First-principles data

## vanadium interstitial in amorphous Ru70Ta30, initial guess: largest voids, structure relaxed, mean across sites
RPBE on r²SCAN geometries results
remark: not checked against measurements; a learned potential made the glass
E_sol (ref. bulk V): -0.41 eV

## trigonal Al3Ni2 (space group P-3m1), He trapped at a vacancy of Al, most stable inequivalent Al site, He with 5 Ni + 3 Al neighbours, including the vacancy formation energy, gaseous He reference, Al removed to elemental Al
PBEsol on rescaled r²SCAN geometries results
remark: not checked against measurements; a lower form may have been missed
solution energy without ZPE correction: 4.60 eV
E_sol incl. r2SCAN ZPE: 4.66 eV